{"compound": "AlCuNb", "space_group": "No. 107", "system": "V_Nb^{0} center, 27-atom cell", "method": "r2SCAN+SOC", "DOS near E_F (about ±0.4 eV) [states/eV per atom]": 0.416}
{"compound": "Ti2CaO4", "space_group": "No. 63", "method": "hybrid DFT (HSE06)", "DOS near E_F (about ±0.4 eV) [states/eV per atom]": 0.060}
{"compound": "Y4SiSeS2", "space_group": "No. 10", "method": "BEEF-vdW", "DOS near E_F (about ±0.4 eV) [states/eV per atom]": 0.338}
{"compound": "Ga4PdIr2Ba", "space_group": "No. 166", "system": "V_Ga^{0} center (13-fold site), 32-atom cell", "method": "SG4", "DOS near E_F (about ±0.4 eV) [states/eV per atom]": 0.452}